DFT results

At the DFT (PBE) level, the (10-10) surface of N2 Ta1 Ti1 (P-3m1) (t_film = 7.6 Å) shows a surface energy of 1.84 J/m2.
At the DFT (PBE) level, the (110) surface of tin diselenide (I-42d) (t_film = 22.3 Å) shows a surface energy of 0.41 J/m2.
At the DFT (PBE) level, the (010) surface of Mo2 Si6 W1 (Immm) (t_film = 7.8 Å) (remark: doubtful: it includes the strain energy of another functional's geometry) shows a surface energy of 2.42 J/m2.
According to PW91, the (10-11) surface of Ag1 Al1 (R-3m) (t_film = 7.7 Å) has a surface energy of 0.88 J/m2.
According to PET-OMat-S (machine-learned potential), the (100) surface of Ge1 Mo1 Si1 (I4mm) (t_film = 4.9 Å) has a surface energy of 1.99 J/m2.
According to DFT (PBE), the (001) surface of beta-cesium chloride (t_film = 13.8 Å) (remark: doubtful: it includes the strain energy of another functional's geometry) has a surface energy of 0.07 J/m2.
At the DFT (PBE) level, the (100) surface of LuNi2B2C (I4/mmm) (8.7 Å film) shows a surface energy of 2.24 J/m2.
According to DFT (LDA), the (0001) surface of O8 Ti3 Zn2 (R-3m) (t_film = 9.4 Å) (remark: doubtful: it includes the strain energy of another functional's geometry) has a surface energy of 0.42 J/m2.